| formula | symmetry | theory | remark | energy of mixing from CaHgAs and CaHgP in the P-62m structure [meV/atom] |
|---|---|---|---|---|
| Ca3Hg3As2P | P-62m | revPBE+D3(BJ) | doubtful: it includes the strain energy of another functional's geometry | 0.509 |
| Ca$_{3}$Hg$_{3}$AsP$_{2}$ | #174 | revPBE+D3(BJ) | doubtful: it includes the strain energy of another functional's geometry | 0.835 |